DFT results

An inhibitor layer of butylphosphonic acid (bound by BuPO3H2 + OH* → PC4H10O3* + H2O) on methylated amorphous SiO2 (a model of SiOCH), with 2.8 Si-CH3 and 1.4 OH per nm² (1.45 nm² cell) was studied in rev-vdW-DF2//r2SCAN+rVV10 (remark: r2SCAN+rVV10 missed its lab check on layers' densities and losses; another form might fill its gaps; one patch of a glass that a learned potential made; the slab may have a lower form), where its saturation coverage (until sites run out or further molecules gain over 0.6 eV less than the first) equals 0.7 molecules per nm².